Calculated properties

Q: What does HSE12s give for the (110) surface of Li2CaI4 (space group C2/m) (13.0 Å film)?
A: The computed band gap is 5.0 eV.